Simulation summary

compound  space group  case  theory  directional harmonic mean hole mass ⟨1/mh*⟩⁻¹ [mₑ]  energy difference ΔE with respect to the unstrained lattice [meV per atom]  mean in-plane stress σ∥ (positive = tensile) [GPa]
ordered Ga0.75Al0.25As  Pm, No. 6  biaxially strained by +1% in the (001) plane  PBEsol  0.116  2.234  1.573